At the PBE0@PBE level, gallium aluminum antimonide (GaAlSb2) [R3m, no. 160] shows a calculated lowest direct band-gap energy E_dir of 1.177 eV.
At the DFT (LDA) level, 1T-HfS2 [P-3m1] shows a calculated lowest direct band-gap energy E_dir of 1.598 eV.
At the HSE06@PBE level, a (001) slab of In2O3 (indium oxide) [C2/c, no. 15] (7.9 Å film) shows a calculated lowest direct band-gap energy E_dir of 2.849 eV. In the lab, In2O3 (Ia-3) shows an optical gap of 3.75 eV (undoped).
According to LDA (VWN), BiSbS3 [P21/m] has a calculated lowest direct band-gap energy E_dir of 0.371 eV.
At the DFT-PBEsol level, a (11-20) slab of lead silicide (PbSi5) [P3m1, no. 156] (8.0 Å film) (remark: doubtful: the gap is so narrow that the bands may be crossed or inverted) shows a calculated lowest direct band-gap energy E_dir of 0.053 eV.
At the DFT-HSE06 level, HfTiO4 (hafnium titanate) [I-4m2, no. 119] shows a calculated lowest direct band-gap energy E_dir of 3.997 eV.
According to HSE06@PBE, the Zn4Se2TeS(100) surface [I-42m, no. 121] (11.4 Å film) has a calculated lowest direct band-gap energy E_dir of 1.507 eV.
According to r2SCAN+D3(BJ)-ATM, a nanosheet of In3TeSeS [Cm, no. 8] (2 layers) has a calculated lowest direct band-gap energy E_dir of 1.421 eV.